Calculated properties

Q: What does PBEsol ΔSCF on r²SCAN+rVV10 geometries give for a surface Ge atom (bonded to 3 Si, and to Al of the adsorbate; 0.3 Å below the adsorbate-free surface's top heavy atom) beside reacted AlMe2(OiPr) (split into C4H10AlO (on Ge and Si) and CH3 (on Si)) on clean Si0.5Ge0.5(100)-p(2×2) with buckled dimers (surface coverage 0.82 nm⁻²) (remark: its lab check passed, but had no case like this; one random arrangement of the alloy; a 3p hole stands in for the 3d one; other products may be lower)?
A: The Ge 3d5/2 core-level binding energy (CLBE, from the surface's pre-adsorption vacuum level, aligned to one measured peak) is 33.93 eV and the E_B(Ge 3d5/2) − E_B(substrate Ge 3d5/2) is 0.00 eV.

Task: estimate the r²SCAN ΔSCF on r²SCAN+rVV10 geometries result for a surface Ge atom (bonded to H and 3 Ge; 0.5 Å below the adsorbate-free surface's top heavy atom) beside the adsorbed product of the step H2O → OH* + H* (H2O dissociates at a bond to H) on bare Ge(100) in the p(2×2) buckled-dimer reconstruction (surface coverage 0.78 nm⁻²) (remark: a 3p hole stands in for the 3d one; the product may have lower forms).
Answer: Ge 3d5/2 core-level binding energy (CLBE, from the surface's pre-adsorption vacuum level, aligned to one measured peak) 33.82 eV, E_B(Ge 3d5/2) − E_B(substrate Ge 3d5/2) 0.02 eV, initial-state component of the Ge 3d5/2 binding energy shift with respect to the substrate line -0.18 eV and ΔBE_final(Ge 3d5/2) vs. substrate peak 0.20 eV